Simulation summary

The reaction Mo(NMe2)3* + H2 → MoH(NMe2)2* + HNMe2 on amorphous Al2O3 with 7.2 OH per nm², carrying the product of O-H* + Mo(NMe2)4 → O-Mo(NMe2)3* + HNMe2 (1.11 nm² cell) was studied in r2SCAN+rVV10 (remark: not checked against measurements; one patch of a glass that a learned potential made; the path was followed in a higher electronic state; the precursor's own reaction is doubtful; the slab has a lower form), where its by-product desorption energy equals 1.56 eV. Within transition-state theory on ωB97M-V//r2SCAN+rVV10, the reaction O-H* + MoO2Cl2 → O-MoO2Cl* + HCl (first ligand exchange) on hydroxylated monoclinic-phase HfO2 (001), bridging OH site density 7.6 per nm² (1.06 nm² cell) (remark: r2SCAN+rVV10 missed its lab check on barriers; a lower path may exist) is found to have a lg(k/s⁻¹), adsorbed state → TS, at 100 °C of -9.8, a lg(k/s⁻¹), adsorbed state → TS, at 200 °C of -4.7, a lg(k/s⁻¹), adsorbed state → TS, at 300 °C of -1.4 and a lg(k/s⁻¹), adsorbed state → TS, at 400 °C of 0.9. Interstitial Mn in diamond cubic Si (space group Fd-3m) (net spin 5 μB at charge +2 and 4 μB at charge +1) was studied in DFT-r2SCAN, where its ΔQ (+2/+1) equals 0.93 amu^½ Å and its largest atom displacement on changing charge state, +2/+1 equals 0.07 Å. The reaction Sr(CH3)2* → Sr vacancy + Sr(CH3)2(g) at a top Sr atom (originally bonded to 7 F) on SrF2(111) (1.29 nm² cell) was studied in RPBE//r2SCAN+rVV10 (remark: not checked against measurements), where its ΔE_des of the etch product equals 3.98 eV. Within DFT-HSE06, the O-site N dopant in a-In2O3 (at an O site originally bonded to In at 2.10 Å, In at 2.18 Å, In at 2.21 Å, In at 2.22 Å) (remark: a learned potential made the glass; not checked against measurements, and a related check on crystals missed; one site in one model) is found to have a reaction energy E_r for occupying the vacant O site from ½N2 (charge state going from +2 to -1, electron chemical potential at the CBM, negative if downhill) of 2.56 eV. Within ωB97M-V//ωB97X-D3(BJ), gaseous ZnH(NiPr2) (name: (diisopropylamido)hydridozinc) (remark: the ion is at best metastable) is found to have a Zn(4s) character of the attached electron's orbital at the anion's equilibrium geometry of 36 %, a H(1s) character of the attached electron's orbital at the anion's equilibrium geometry of 18 %, a N(2p) character of the attached electron's orbital at the anion's equilibrium geometry of 5 %, a weight of the relaxed anion's excess-electron orbital outside the span of the occupied free-atom shells of 36 % and a r_rms of the extra electron's orbital in the relaxed anion of 2.3 Å. an isolated slab of 6 cation layers cleaved from bulk rutile SnO2 (P42/mnm) along the (100) plane (2×1 cell, with 1 × (O replaced by 2 F) on each face per 30 Å² cell) was studied in r2SCAN+rVV10 (remark: not checked against measurements), where its surface energy per unit area (mean of both faces, relative to the crystal and free HF and H2O at 0 K) equals 0.85 J m-2, its energy relative to the bulk rutile (P42/mnm) phase and free HF and H2O at 0 K equals 269.5 meV per cation, its reaction energy relative to the bare film per O replaced by 2 F, consuming HF and releasing H2O (negative if favorable) equals -1.574 eV, its absolute electrostatic potential energy difference between the vacuum regions on either side of the slab equals 0.00 eV and its change in ionization potential relative to the bare film (from the bulk VBM, averaged over both surfaces) equals 0.74 eV. Within scalar-relativistic r2SCAN, a neutral Co atom interacting with a neutral Rb atom in vacuum (lowest electronic state found, relative to the separate atoms) (remark: not checked against measurements; r2SCAN's free Co atom has a configuration that isn't the lowest in CCSD(T)) is found to have an E_int at R = 1.5 Å of 9.842 eV, an E_int at R = 1.6 Å of 6.257 eV, an E_int at R = 1.8 Å of 2.152 eV, an E_int at R = 2 Å of 0.521 eV, an E_int at R = 2.2 Å of -0.311 eV and an E_int at R = 2.4 Å of -0.830 eV. Within r2SCAN+rVV10, the reaction Ga(C2H5)3(g) → Ga(C2H5)2* + C2H5* (dissociative adsorption; Ga(C2H5)2 goes to the P atom and C2H5 to the In atom) at the two atoms of one dimer (bare In and bare P) on clean InP(001)-2×4 with mixed dimers (2.77 nm² cell) is found to have a Ga-P bond length of the newly formed bond in the product of 2.30 Å and a C-In bond length of the newly formed bond in the product of 2.19 Å. Within DFT-HSE06, a Si dangling bond (backed by three Si) near the interface of HfO2 on Si(001) (0.6 Å into the Si from interface 1, the upper (001) face of Si against HfO2, total charge 0, reaction: among the atoms of Si• + HF, a step that breaks Si-Si, Hf-F and O-H and forms Si-F, Si-H and O-Hf) (remark: one path at one site in one model; an end point may not be fully relaxed; not checked against measurements) is found to have an initial-state energy, E_IS, with the lone neutral dangling bond and HF in the gas phase as the energy zero of -0.71 eV and a ΔE of reaction, isolated reactants to isolated products of 0.62 eV. Within DFT (LDA), polar orthorhombic (Pca21) HfO2 with Al on 12.5% of the cation sites and compensating vacancies on 3.12% of the O sites, with the dopants clustered on neighbouring sites (stress-free, Hf28Al4O62 cell) (remark: not checked against measurements) is found to have an ε_∞ (mean) of 4.91. the reaction Ti(CH3)Cl3* + Si* → Ti(CH3)Cl2* + SiCl* on Si-terminated C54-TiSi2(111) was studied in harmonic transition-state theory on optB88-vdW//rev-vdW-DF2 (remark: the same calculation in rev-vdW-DF2 missed its lab check on barriers; the surface itself rearranges; the barrier may be too low, as DFT didn't follow the whole path), where its 200 °C forward rate constant per site at unit coverages, log10(k/s⁻¹) equals 6.3, its 300 °C forward rate constant per site at unit coverages, log10(k/s⁻¹) equals 7.4 and its 400 °C forward rate constant per site at unit coverages, log10(k/s⁻¹) equals 8.1. an O vacancy near the interface of amorphous HfO2 on amorphous In2O3 (0.7 Å into the amorphous HfO2 from interface 2, total charge 0, reaction: the O vacancy + H2 → 2 H on its cations) was studied in RPBE (remark: one path at one site in one model; the H2 is bound to the site; more than one step, with one saddle converged; not checked against measurements), where its back-reaction barrier, E_b,rev equals 0.80 eV. A vacancy on the Si sublattice in β-trisilicon tetranitride (in its lowest form at each charge) was studied in DFT-HSE06 (remark: the supercell may bias an open shell's anisotropy; not checked against measurements), where its change in defect formation energy at -1.5% volumetric strain under hydrostatic deformation, charge state 0 equals -49 meV, its change in defect formation energy at +1.5% volumetric strain under hydrostatic deformation, charge state 0 equals 21 meV, its change in defect formation energy at -2% biaxial strain in the (001) plane for charge state 0 equals -264 meV, its change in defect formation energy at +2% biaxial strain in the (001) plane for charge state 0 equals 55 meV, its strain-induced shift in formation energy for the lowest-energy defect orientation, uniaxial stress along [100], -1% strain, q = 0 equals -118 meV and its strain-induced shift in formation energy for the lowest-energy defect orientation, uniaxial stress along [100], +1% strain, q = 0 equals -25 meV. Within r2SCAN + a wind-force scattering model, the exchange of a solute Nb atom with a neighboring Ir vacancy in iridium (Ir) (space group Fm-3m, No. 225) (2.72 Å jump with fractional vector 0, 0.5, 0.5) (remark: this method missed its lab check; its sign is often wrong in transition metals) is found to have an electron-wind parameter K = ρZ_wind for I ∥ jump vector, counted negative when the wind drives the atom along the electron flow of 131 micro-ohm cm. Within LAK + Boltzmann transport with a constant relaxation time, ScNiP (space group Pnma, No. 62) (r2SCAN structure, axes b < a < c) (remark: the same calculation in r2SCAN missed its lab check on Hall coefficients for a constant mean free path; its Fermi surface is small, so slight doping could change this greatly; the mean Hall coefficient's sign depends on the scattering that is assumed; so anisotropic that a polycrystal's value can lie far from the mean) is found to have an ordinary R_H at 295 K (H ∥ a, low-field limit, negative if electron-like) of -413 ×10⁻¹⁰ m³/C, a low-field Hall coefficient R_0 for H ∥ b at T = 295 K of 150 ×10⁻¹⁰ m³/C, an ordinary Hall coefficient R_0 in the low-field limit (T = 295 K, H ∥ c, negative for electrons) of 447 ×10⁻¹⁰ m³/C and an ordinary Hall coefficient R_0 in the weak-field limit at 295 K, averaged over directions (negative for electron-like carriers) of 61.2 ×10⁻¹⁰ m³/C. A Cl atom (in Cl3Hf; bonded to Hf, and to Zn of the surface) of reacted HfCl4 (split into Cl3Hf (on F, O and Zn) and Cl (on Zn)) on fluorinated wurtzite ZnO(10-10), with 11.9 F per nm² (coverage 0.75 per nm²) was studied in HSE06 ΔSCF on r2SCAN+rVV10 geometries (remark: its lab check passed, but had no case like this; the surface is metastable, as it has a lower form; other products may be lower), where its Cl 2p3/2 binding energy (referenced to the vacuum level of the adsorbate-free surface, calibrated to one measured line) equals 206.01 eV. Within rev-vdW-DF2, the reaction between adsorbed Al(N(CH3)2)2 and adsorbed CuCl that yields adsorbed Al(N(CH3)2)2Cl and an adsorbed Cu atom on the Al-terminated (001) surface of θ-CuAl2 (remark: the barrier may be too low, as DFT didn't follow the whole path) is found to have a Cu–Cl distance in the transition state, breaking bond of 2.58 Å, a r(Al···Cl) of the newly forming bond in the transition structure of 2.77 Å, a magnitude of the imaginary vibrational wavenumber at the saddle point, slab kept rigid of 77 cm⁻¹, a q_Bader(ads) at the TS of -1.88 e and a zero-point vibrational energy correction to the forward reaction barrier of -0.02 eV. substitutional rhenium on an tantalum site in a-Ta4N5 (mean over sites) was studied in RPBE on r2SCAN geometries (remark: not checked against measurements; a learned potential made the glass; sites were chosen for an easy hop of the host's atom), where its E_bind to an adjacent Ta vacancy (> 0 for attraction) equals -0.23 eV, its activation barrier for a jump into an adjacent vacant Ta site equals 1.41 eV and its ΔQ relative to Ta self-diffusion (ΔE_m − E_b, vacancy mechanism, E_b > 0 for attraction) equals 0.40 eV. Within PBEsol on r2SCAN geometries, Ru diffusion by exchange with a vacancy in scandium trialuminide (Al3Sc) (space group Pm-3m, No. 221) (on Al's site, paired with a vacancy of Al) (remark: not checked against measurements; activation energies built on it missed their lab check) is found to have a migration barrier in all three dimensions of 2.00 eV and a highest transition-state energy among the impurity hops, referenced to the ground-state impurity–vacancy complex of 2.00 eV. An O atom (bonded to 3 Ga; 3.00 Å from the defect) at an O vacancy holding two H (charge 0; as two H on metals; the missing O was bonded to 1 In and 2 Ga; nearest metals Ga at 2.0 Å, Ga at 2.0 Å, In at 2.4 Å, Zn at 2.9 Å and Zn at 3.0 Å) in am-InGaZnO4 was studied in HSE06 on r2SCAN geometries (remark: such values missed their lab check; a learned potential made the glass), where its ¹⁷O C_Q equals 5.31 MHz. Within transition-state theory on r2SCAN+rVV10, the reaction MoCl5 → MoCl4* + Cl* at a full inhibitor layer of butanethiol (bound by BuSH + OH* → C4H9S* + H2O; 3.0 per nm²), less one molecule per cell, on hydroxylated monoclinic ZrO2(-111), with 4.5 bridging OH per nm² (1.33 nm² cell, gas at 10 Pa) (remark: not checked against measurements; from a constrained structure, not a true saddle; the true top may be higher; with estimated vibrations) is found to have a log₁₀ of the Arrhenius prefactor for the surface reaction starting from the adsorbed state, in s⁻¹, at 400 °C of 13.6 and a log10[k(400 °C)/s⁻¹] for the adsorbed precursor state reacting of 5.1. Within ωB97M-V//r2SCAN+rVV10, the reaction O-H* + HfCl4 → O-HfCl3* + HCl (first ligand exchange) on hydroxylated MgO(111) whose bridging OH density is 13.1 nm⁻² (0.91 nm² cell) (remark: not checked against measurements) is found to have an adsorption energy of the reactant before it reacts (negative values mean binding) of -2.65 eV, an energy of reaction between isolated reactants and isolated products of -2.19 eV, a reaction energy ΔE, separated reactants → adsorbed products (before desorption) of -2.61 eV and a product desorption energy of 0.42 eV. Within HSE06//r2SCAN+rVV10, Si0.5Ge0.5(100)-(2×1), with one Cl on each dimer atom, after adsorbing 3.3 O per nm² (1.23 nm² cell) (remark: a rebuilt layer, which a real surface needn't reach; one random arrangement of the alloy; r2SCAN+rVV10 missed its lab check on level shifts) is found to have a valence band maximum of the slab's upper half relative to vacuum of -6.59 eV and an E_CBM − E_vac for the slab's top half of -4.73 eV. Within ωB97M-V//ωB97X-D3(BJ), gaseous InMe2(SiMe3) (name: dimethyl(trimethylsilyl)indium) is found to have an In(5p) character of the attached electron's orbital at the anion's equilibrium geometry of 61 %, an In(5s) character of the attached electron's orbital at the anion's equilibrium geometry of 14 %, a C(2p) character of the attached electron's orbital at the anion's equilibrium geometry of 6 %, a H(1s) character of the attached electron's orbital at the anion's equilibrium geometry of 5 %, a weight of the relaxed anion's excess-electron orbital outside the span of the occupied free-atom shells of 7 % and a r_rms of the extra electron's orbital in the relaxed anion of 2.4 Å. An H atom (neighbours Ga at 1.78 Å (which has 4 O); nearest O at 1.94 and 2.50 Å) at interstitial H (charge 0; as H on metal; nearest metals Ga at 1.8 Å, Zn at 2.6 Å, Zn at 2.7 Å, Ga at 2.7 Å and In at 3.1 Å) in amorphous InGaZnO_x (In/Ga/Zn molar ratio 5/1/6) was studied in LAK on r2SCAN geometries (remark: a learned potential made the glass; this form is never the stable one in HSE06), where its N_s↑ − N_s↓ in the atom's PAW sphere equals 0.233 electrons. Within r2SCAN+rVV10, polar orthorhombic (space group No. 29) Hf0.5Zr0.5O2 with Ge on 3.12% of cation sites and uncompensated V_O on 1.56% of the O sublattice (stress-free, one quasi-random Zr16Hf15GeO63 cell) (remark: not checked against measurements) is found to have a B_H of 202 GPa and a polycrystalline shear modulus in the Hill approximation of 108 GPa. Within r2SCAN+rVV10, MoF6 adsorbed on the α-cristobalite SiO2 (101) surface with 2.4 OSiMe3 nm⁻² and 2.4 OH nm⁻² (coverage 0.61 per nm², intact) (remark: not checked against measurements; one of several forms of this termination) is found to have an adsorption energy E_ads (negative = exothermic) of -0.40 eV. Within rev-vdW-DF2, CH3O* → HCHO* + H* on the Mo/Si-terminated (110) surface of tetragonal MoSi2 (remark: not checked against measurements) is found to have a reaction energy at infinite separation of the adsorbed species of -0.02 eV. the tetragonal (P42/nmc) phase of Hf0.5Zr0.5O2 doped with Sc on 6.25% of cation sites, with 1.56% of the O sites vacant for charge compensation (clamped to the polar phase's (001) plane at -1% biaxial strain, in its own lowest orientation, one quasi-random Hf15Zr15Sc2O63 cell) was studied in DFT-PBEsol (remark: not checked against measurements), where its shortest lattice parameter of the pseudocubic cell equals 4.984 Å, its intermediate-length cell edge in the pseudocubic setting equals 5.071 Å and its longest cell edge in the pseudocubic setting equals 5.181 Å. the bimolecular surface reaction of Al(CH3)2 and RhCl3 adsorbates to Al(CH3)2Cl and RhCl2 adsorbates on the (111) face of rhodium was studied in RPBE//rev-vdW-DF2 (remark: close to its periodic image, so may depend on the cell's size; only an estimate, as no saddle converged), where its E_TS − E_IS, with the reactants adsorbed separately as the initial state equals 0.28 eV. gaseous [(CuF)2]⁻ (doublet, anion of: copper monofluoride dimer) was studied in ωB97X-D3(BJ), where its vibrational zero-point energy equals 0.103 eV.